Calculated properties

compound  symmetry  case  method  remark  mean atomic volume [Å³ per atom]
Ru4Rh2NiAl7  C2/m, No. 12  pressurized to 6 GPa  DFT (r2SCAN)  -  12.7
Hf2Ni4ZnGa  P312, No. 149  -  DFT (r2SCAN)  -  14.0
Zr2Ti3Ge4  P21/c, No. 14  -  DFT (r2SCAN)  -  17.1
Ga3Al2N4Sb  Cm, No. 8  -  DFT-PBEsol  -  13.3
W3MoSi2  Fmm2, No. 42  uniaxially strained by +1% along [100]  BEEF-vdW  -  14.7
PdO2F2  P-1, No. 2  pressurized to 2 GPa  rev-vdW-DF2  -  12.1
Rb2MnBr4  I4/mmm  -  DFT-PBEsol  not the ground state  33.3
MnRh2In  P4/mmm, No. 123  +2% (001) biaxial strain  hybrid DFT (HSE06)  -  15.7
FeNi5  P4/mmm, No. 123  -  EAM (force field)  -  11.0
Ho5Fe2C7  Cmmm, No. 65  -  DFT-PBE  -  13.4
GaAlPAs  Pmm2, No. 25  pressurized to 6 GPa  GFN1-xTB (tight binding)  -  20.6
Ca2Ni2O5  P4/mmm, No. 123  -  DFT (LDA)  -  10.6
W3Mo2N5  Cm, No. 8  -  PET-OMat-S (machine-learned potential)  -  10.3
Sc2Ge2S7  C2/m, No. 12  -  DFT (r2SCAN)  -  23.3
Ag5Si3  C2/m, No. 12  -  hybrid DFT (HSE06)  -  17.4
HfTaGe  P4/nmm, No. 129  -  DFT-PBEsol  -  17.9